{"formula": "Ga2GeS", "sg": "I-42d", "case": "pair: Ge S", "xc": "a learned potential", "ML-potential energy change for the most favourable interchange of two atoms (ML-relaxed cells, not DFT-relaxed) [eV]": 0.99, "machine-learned potential energy difference, lowest competing ordering minus the given structure, in cells relaxed by that potential and not by DFT (smallest cells, or any size if clearly below that structure) [meV/atom]": 29}